Compound; Case; Functional; Remark; MLIP energy of adjacent coadsorbed H₂O fragments (MLIP-relaxed structures) [eV]
L12 AlNi₃; (111) surface; PET-MAD, on structures that it relaxed and DFT didn't; on (111), O next to Al and Ni, H to Ni; -1.18